First-principles data

[r2SCAN+rVV10 with HSE06 band edges] bcc Mo(110) on a perovskite KMgH₃(110) substrate (remark: this method failed a lab check: a barrier's change between two metals on one substrate): electron barrier = 0.08 eV, hole barrier = 3.54 eV
[r2SCAN+rVV10] hexagonal AlN(10-10)/tetragonal MgF₂(110) interface: work of separation = 1.60 J/m², shortest distance across = 1.79 Å, interface dipole = -0.45 eV